DFT results

ordered In0.5Ga0.5Se in No. 160, 2D sheet, thickness of 3 layers by MACE-MPA-0+D3(BJ) (machine-learned potential) => cleavage energy 0.33 J m⁻²
TiSSe in No. 156, 2D sheet, thickness 1 layer by PBE+D3(BJ) => cleavage energy 0.53 J m⁻²
boron nitride (BN) in No. 187, 2D sheet, thickness of 2 layers by rev-vdW-DF2 => cleavage energy 0.38 J m⁻²
CuSbPCl in No. 156, 2D sheet, thickness of 2 layers by SevenNet-0+D3(BJ) (machine-learned potential) => cleavage energy 0.62 J m⁻²